Calculated properties

Ca₂Ga₂O₅ (space group Ima2), Lu_Ca, 25% Lu by r²SCAN -> cell length a 14.83 Å, unit cell dimension b 5.550 Å, c-axis lattice parameter 5.367 Å, mean dopant-site bond length (CN = 7) 2.347 Å, ΔV_atom/V_atom 1.646 %
BeZn4S5 (space group I-4m2) by r²SCAN (remark: doubtful: it includes the strain energy of another functional's geometry) -> formation enthalpy -1.01 eV/atom
Ta₂WCu(110) slab (space group P4/mmm), 11.5 Å film by PET-OMat-S (machine-learned potential) -> surface energy γ 2.47 J m-2
LiNbO3-type ZnTiO₃, Mg_Ti, 12.5% Mg by r²SCAN -> cell length a 5.077 Å, c-axis lattice parameter 13.81 Å, mean dopant-site bond length (CN = 3) 2.018 Å, ΔV_atom/V_atom 0.195 %